DFT results

When ScGa2In3N6 [C2/m] is calculated with DFT-PBEsol, the mean separation ⟨d⟩ between scandium and its 6 closest neighbors is 2.240 Å and the mean separation ⟨d⟩ between gallium and its 6 closest neighbors is 2.168 Å.
When a neutral As vacancy (VAs) (site 2 of 2) in Ga3PAs2 [P3m1] (24-atom supercell under +0.5% (0001) biaxial strain ({111} of the parent cubic lattice)) is calculated with DFT-PBE, the average outward relaxation of the first-neighbor shell around the defect is -0.113 Å and the maximum host-atom displacement is 0.441 Å.
When a nanosheet of Mo4S5SeTe2 [Cm] (layer number N = 1) is calculated with r²SCAN+D3(BJ), the cleavage energy Ecl is 0.43 J/m^2.
We ran r²SCAN+D3(BJ) on Cl on the Te site (ClTe) in Pt2SSe2Te [P3m1] (dopant: Cl, 11.1%) and found that its lattice parameter a is 3.763 Å, its c-axis lattice parameter is 10.20 Å, its average of the 3 shortest interatomic distances from the doping site is 2.552 Å and its per-atom volume change ΔV/V0 is -0.001 %.
We ran SevenNet-l3i5 (machine-learned potential) on AlInO3 [Cm] and found that its bulk elastic modulus is 96 GPa.
We ran DFT-PBE on Y4O4TeSe [Cmmm] and found that its formation energy per atom is -3.03 eV per atom.
We ran DFT-PBEsol on a neutral In vacancy (VIn) (site 2 of 2) in AlGaIn2O6 [R3] (pure-element reservoirs, 40-atom supercell) and found that its energy of formation is 7.72 eV.
We ran DFT-PBE on Sr on the Y site (SrY) in YB2C2 [P4/mbm] (1/8 substitution) and found that its density of states within about 0.4 eV of the Fermi energy is 0.158 states/eV per atom.